DFT results

[r²SCAN+D3(BJ)-ATM] HgIn4P4S (R3m), germanium on the indium site (GeIn) (site 2 of 4), site fraction 1/16: energy of substitution = 1.4 eV
[WC] Zr4N3 (P-1), Mo substituting for Zr (5-fold site), 1 in 16 (remark: doubtful: it includes the strain energy of another functional's geometry): energy of substitution = 3.0 eV
[r²SCAN+D3(BJ)-ATM] Al7P6As (Imm2), Mg substituting for Al (site 1 of 4), 1 in 14: energy of substitution = 1.4 eV
[HSE06] TaSi2C3 (Cm), W substituting for Ta (site 2 of 2), 1 in 6 (remark: doubtful: it includes the strain energy of another functional's geometry): energy of substitution = 1.2 eV
[r2SCAN] VMoRu (P4/nmm), iron on the vanadium site (Fe_{V}), site fraction 1/8: energy of substitution = 1.1 eV
[r²SCAN+SOC] tetragonal SrCuO2, barium on the strontium site (BaSr), site fraction 1/8: energy of substitution = 0.7 eV
[r²SCAN+D3(BJ)-ATM] CaYAgS3 (C2/m), phosphorus on the sulfur site (PS) (next to 4 Ag and 2 Y), site fraction 1/18: energy of substitution = 1.8 eV
[MACE-MPA-0 (machine-learned potential)] MnNi3S4 (P-43m), selenium on the sulfur site (SeS), site fraction 1/16: energy of substitution = 0.3 eV
[r²SCAN+SOC] Sc4SiTe3 (P2/c), S substituting for Te (site 1 of 3), 1 in 12 (remark: doubtful: it includes the strain energy of another functional's geometry): energy of substitution = -1.3 eV
[r²SCAN+rVV10] BaAs2 (Pc), Sb substituting for As (site 4 of 6), 1 in 24: energy of substitution = 0.3 eV
[PET-OMat-S (machine-learned potential)] Ru3Rh (P63/mmc), manganese on the ruthenium site (MnRu), site fraction 1/18: energy of substitution = -0.2 eV
[PBEsol] Bi2MoO6 (P42/mnm), niobium on the molybdenum site (NbMo), site fraction 1/4: energy of substitution = -1.5 eV